First-principles data

DFT-r2SCAN gives Ta4Si3 (Pbcm) a theoretical density of 12.08 g/cm^3, an energy relative to competing phases of 53 meV/atom, a cohesive energy of 7.12 eV per atom and a total DOS at the Fermi energy of 0.27 per eV per atom.
r²SCAN+rVV10 gives ZnGaAsO (Pca21, no. 29) (ISPIN = 1) a theoretical density of 5.22 g/cm^3, a cohesive energy of 3.59 eV per atom and a total DOS at the Fermi energy of 0.01 per eV per atom.
DFT-r2SCAN gives CaTi4O9 (P4/n, no. 85) a theoretical density of 3.66 g/cm^3, an energy relative to competing phases of 114 meV/atom and a cohesive energy of 6.57 eV per atom.
r²SCAN+rVV10 gives chalcopyrite CdSiAs2 (I-42d, no. 122) a theoretical density of 5.09 g/cm^3, an energy relative to competing phases of -49 meV/atom and a cohesive energy of 3.26 eV per atom. Measurements on CdSiAs2 (I-42d) find a density of 5.12 g/cm³ (chalcopyrite, 298 K, X-ray).
DFT-r2SCAN predicts that SrAg5Bi3 (Cmcm, no. 63) has a theoretical density of 9.05 g/cm^3, an energy relative to competing phases of 133 meV/atom, a cohesive energy of 2.66 eV per atom and a total DOS at the Fermi energy of 0.22 per eV per atom.
DFT-r2SCAN predicts that NiAs-type CrSe has a theoretical density of 5.64 g/cm^3, an energy relative to competing phases of 37 meV/atom, a cohesive energy of 3.69 eV per atom and a total DOS at the Fermi energy of 0.31 per eV per atom. In experiments on it, the density is 6.1 g/cm³.
r²SCAN+rVV10 gives Pt3CTe (P21, no. 4) a theoretical density of 13.77 g/cm^3, an energy relative to competing phases of 98 meV/atom, a cohesive energy of 5.77 eV per atom and a total DOS at the Fermi energy of 0.44 per eV per atom.
r²SCAN+rVV10 predicts that Cu2Mo2O5 (Pmma, no. 51) has a theoretical density of 5.81 g/cm^3, an energy relative to competing phases of 69 meV/atom, a cohesive energy of 5.42 eV per atom and a total DOS at the Fermi energy of 0.21 per eV per atom.